Simulation summary

* α-quartz GeO$_2$ (space group P3$_1$21, #152), substitutional Y on the Ge site, charge +1, spin 1, about C1 symmetry, nucleus: O with 2 Ge at 1.75 to 1.76 Å, 5.36 Å from the atom with the most spin: DFT-HSE06 (remark: a lower, rearranged state exists; the ground state is unsure) net p spin on the atom (in its PAW sphere) 0.022 electrons